DFT results

At the r²SCAN level, an O atom (bonded to 3 Ga; 3.19 Å from the defect) at an O vacancy holding two H (charge 0; as two H on metals; the missing O was bonded to 3 Ga and 1 Zn; nearest metals Ga at 1.7 Å, Ga at 2.0 Å, Ga at 2.4 Å, Zn at 2.7 Å and Ga at 3.5 Å) in amorphous 1:4:1 indium-gallium-zinc oxide (remark: such values missed their lab check; a learned potential made the glass) shows a quadrupole coupling C_Q of ¹⁷O of 5.94 MHz and a field-gradient asymmetry η of 0.18.
According to RPBE//r2SCAN+rVV10, the etch step (*Si)GeCl3 → *SiCl + GeCl2(g) (GeCl2 leaving; once the site has reacted with 2 HCl) on Cl-terminated Si₀.₅Ge₀.₅(100)-(2×1) with one Cl per dimer atom (Ge–Cl = 2.15/2.15/2.15 Å and Ge–Si = 2.43 Å at the reacting Ge before scission of its 2.15 and 2.43 Å bonds, 1.22 nm² supercell) (remark: not checked against measurements; includes the strain of a crowded layer; may include the relief of strain in an etched pit; one random arrangement of the alloy) has a reaction energy (to the adsorbed products, before desorption) of -1.08 eV.
At the LAK ΔSCF on r2SCAN geometries level, a Zn atom (neighbours O at 2.03, 2.05, 2.07, 2.09 and 2.19 Å; nearest metal In at 2.85 Å) in amorphous 2:1:3 indium-gallium-zinc oxide (quenched structure 6, no defects) (remark: not checked against measurements; a learned potential made the glass) shows a core-level Zn 2p binding-energy shift (relative to its element's mean in the defect-free film) of -0.01 eV.
At the harmonic transition-state theory on optB88-vdW//rev-vdW-DF2 level, HCOOH* dissociation into HCO* and OH* on Ru(0001) with 5.9 preadsorbed CO per nm² (surface cell area 1.02 nm²) (remark: the same calculation in rev-vdW-DF2 missed its lab check on clean surfaces' barriers; an adsorbed state may be short-lived) shows a log10 of the backward rate constant in s⁻¹ (300 °C, per site at unit coverages) of 5.4.
According to r²SCAN, the N_O defect near the Al₂O₃-on-GaN(0001) interface (in a-Al₂O₃, 1.1 Å from interface 1 with the Ga face (0001) of GaN, bonded to 2 Al and 1 Ga) (remark: one site in one model; includes a wider rearrangement of the stack; its depth differs with its charge; the same calculation in HSE06 missed its lab check) has an effective correlation energy U (charge +1) of -1.58 eV and an effective correlation energy U (charge 0) of 2.37 eV.
At the GGA-PBEsol level, interstitial Au in ZrSiO4 in I41/amd (in the lowest form on its migration path) (remark: not checked against measurements) shows a lowest principal value of the elastic dipole (positive if it expands the crystal) (charge +1, Fermi level at the valence band top) of 12.1 eV, a middle principal value of the elastic dipole (positive if it expands the crystal) (charge +1, Fermi level at the valence band top) of 18.6 eV and a highest principal value of the elastic dipole (positive if it expands the crystal) (charge +1, Fermi level at the valence band top) of 22.1 eV.
At the HSE level, an O vacancy with added F near the interface of SiO2 on the polar faces of 4H-SiC (5.0 Å into the amorphous SiO2 from interface 1, the Si face, (0001), of 4H-SiC against SiO2) (remark: one site in one model; shallow levels aren't counted) shows a stable charge with the Fermi level at the VBM of 4H-SiC of 1 e and a stable charge with the Fermi level at the CBM of 4H-SiC of -1 e.
At the r2SCAN on HSE06 geometries level, an Ag–Na defect pair (AgZn–NaZn) in wurtzite ZnO in #186 (charge -1, spin 1/2, about Cs symmetry, nucleus: Zn with 4 O at 1.92 to 1.98 Å, 3.11 Å from the atom with the most spin, mean of 2 alike) (remark: sensitive to the k-mesh) shows a quadrupole coupling eQVzz/h of ⁶⁷Zn of -10.9 MHz and a net spin on the atom (in its Voronoi cell) of 0.005 electrons.
At the RPBE level, O diffusion in bulk hcp Ti (remark: the same calculation in r2SCAN missed its lab check) shows an energy of the substitutional O above the most stable state of O there of 2.03 eV and an energy of the interstitial O above the most stable state of O there of 0.00 eV.
At the rev-vdW-DF2 with HSE06 band edges level, La incorporated on the Zn sublattice (LaZn) in ordered Mg₀.₅Zn₀.₅O in #26 (ordered structure, atoms exchanged with the bulk elements) (remark: not converged with the cell's size; not checked against measurements) shows a formation energy with Fermi level in mid gap of -3.56 eV and a most stable charge with Fermi level in mid gap of 1 e.
According to r²SCAN, Cd-doped GaSb (F-43m, 2.7×10²⁰ cm⁻³, 1.56% of Ga sites substituted) (periodic dopant array, charge state q = 0, cell fixed to the undoped r2SCAN+rVV10 lattice, no SOC) (remark: the same calculation in HSE06 missed its lab check) has a rise of the absorption edge (undoped host with as many holes in rigid bands) of 0.307 eV, an optical effective mass (undoped host with as many holes in rigid bands) of 0.304 m_e and a unscreened plasma energy (undoped host with as many holes in rigid bands) of 1.12 eV.
According to HSE06 ΔSCF on r2SCAN+rVV10 geometries, a C atom (bonded to 3 H and Al, and to Al of the surface; one of 2 alike) of intact adsorbed AlMe3 on AlN(0001), with three F for every four top Al atoms (coverage 1.00 per nm²) (remark: its lab check passed, but had no case like this; the slab has an unscreened polarization field; the slab's own field lowers the top's lines by roughly 0.55 eV against the substrate's; a bond of the surface opens) has a core-level C 1s binding energy (from the vacuum level of the adsorbate-free surface, calibrated to one measured line) of 290.15 eV.